DFT results

HfO2 on Al2O3 (both amorphous), Hf atom (bonded to 6 O at 2.05 to 2.26 Å; 2.6 Å from the defect's centre; 3.4 Å into the amorphous HfO2 from the interface) at an O vacancy (charge 0; 5.1 Å into the amorphous HfO2 from the interface) in a stack
functional: HSE06
remark: one small model of the interface
Hf IAO charge (ground state): 1.36 e